Computed values

| formula | space group | system | functional | remark | result |
|---|---|---|---|---|---|
| Al₃₂AsP₃₁ | P-43m | - | r2SCAN meta-GGA | - | magnetic moment 0.00 μB/atom |
| BeSrGe | P6₃/mmc | - | r2SCAN meta-GGA | - | magnetic moment 0.00 μB/atom |
| TaNd₃N₄ | C2/c | - | r2SCAN meta-GGA | - | bulk modulus 161 GPa |
| Ni₂PrAs₂ | P4/nmm | (100) surface, no spin | r2SCAN meta-GGA | - | surface energy 1.05 J/m2 |
| CaMg5O6 | C2/m | - | HSE06 hybrid DFT | - | volume 10.1 Å³/atom |
| SnPbBaTeSe₂ | P3m1 | - | an optimally tuned hybrid (PBE-based) | - | tuned share of exact exchange at short range 23.5 %; spread of the Wannier function that it's tuned on 5.80 Å² |
| Cu3Ga9O16 | P-1 | (20-1) surface | r2SCAN+U+rVV10 | perhaps lowered by a distortion | surface energy 1.46 J/m2 |
| PtMg₃ | P6₃/mmc | (10-11) surface | r2SCAN meta-GGA | - | surface energy 1.00 J/m2 |
| ordered In₀.₅Al₀.₅P | Pna2₁ | (320) surface | r2SCAN meta-GGA | - | surface energy 0.79 J/m2 |
| Zr9Ta3Pd32Al14 | R3m | - | r2SCAN meta-GGA | - | magnetic moment 0.00 μB/atom |
| W₃Zr₂Si | P6₃/mmc | - | r2SCAN meta-GGA | - | magnetic moment 0.00 μB/atom |
| HgAgK₃Sb₂ | Pc | (100) surface | r2SCAN meta-GGA | - | surface energy 0.20 J/m2 |